DFT results

reaction Mo((CH3)3CN)2(N(CH3)2)2* → Mo(CH3C(CH2)(CH3)N)((CH3)3CN)(N(CH3)2)2* + H* on Mo(321) precovered with 1.8 (CH3)3CN per nm², slab cell with a surface area of 1.67 nm² by rev-vdW-DF2 -> dTS(C-H), breaking bond 1.52 Å, modulus of the imaginary harmonic frequency of the transition structure on a rigid slab 1024 cm⁻¹, net adsorbate charge at the transition state from Bader analysis -2.01 e, ZPE difference between transition state and initial state -0.27 eV
CH3CH2C(ads) → CH3CHC(ads) + H(ads) on the Rh(100) surface by rev-vdW-DF2 -> dTS(C-H), breaking bond 1.62 Å, modulus of the imaginary harmonic frequency of the transition structure on a rigid slab 802 cm⁻¹, net adsorbate charge at the transition state from Bader analysis -0.31 e, ZPE difference between transition state and initial state -0.15 eV
reaction Ti(N(CH3)2)4* → Ti(CH3NCH2)(N(CH3)2)3* + H* on Si/Ti-terminated C54-TiSi2(131) (axes a < b < c) by rev-vdW-DF2 -> dTS(C-H), breaking bond 1.65 Å, modulus of the imaginary harmonic frequency of the transition structure on a rigid slab 796 cm⁻¹, net adsorbate charge at the transition state from Bader analysis -1.15 e, ZPE difference between transition state and initial state -0.19 eV
the reaction CHCHCHCHCHO* → CHCHCHCHCO* + H* on Pt(111) by rev-vdW-DF2 -> dTS(C-H), breaking bond 1.45 Å, modulus of the imaginary harmonic frequency of the transition structure on a rigid slab 521 cm⁻¹, net adsorbate charge at the transition state from Bader analysis -0.06 e, ZPE difference between transition state and initial state -0.15 eV
CH3C(O)O* + O* -> CH2C(O)O* + OH* on Ir (100) by rev-vdW-DF2 (remark: the barrier may be too low, as DFT didn't follow the whole path) -> dTS(C-H), breaking bond 1.57 Å, H–O distance in the transition state, forming bond 1.11 Å, modulus of the imaginary harmonic frequency of the transition structure on a rigid slab 451 cm⁻¹, net adsorbate charge at the transition state from Bader analysis -1.21 e, ZPE difference between transition state and initial state -0.14 eV
reaction Ru(chd)(CO)3* → Ru(cyclo[CH2CHCHCHCHCH])(CO)3* + H* on Al/Ru-terminated RuAl(110), chd: 1,3-cyclohexadiene by rev-vdW-DF2 (remark: the barrier may be far too high, as the path may not begin at the reactant's lowest pose) -> dTS(C-H), breaking bond 1.66 Å, modulus of the imaginary harmonic frequency of the transition structure on a rigid slab 553 cm⁻¹, net adsorbate charge at the transition state from Bader analysis -1.53 e, ZPE difference between transition state and initial state -0.25 eV
reaction Ru(PhEt)(chd)* → Ru(cyclo[C(CH2CH2)CHCHCHCHCH])(chd)* + H* on Ru(10-15) precovered with 11.8 H per nm², 1.69 nm² cell, PhEt: ethylbenzene, chd: 1,3-cyclohexadiene by rev-vdW-DF2 -> dTS(C-H), breaking bond 1.54 Å, modulus of the imaginary harmonic frequency of the transition structure on a rigid slab 886 cm⁻¹, net adsorbate charge at the transition state from Bader analysis -0.63 e, ZPE difference between transition state and initial state -0.14 eV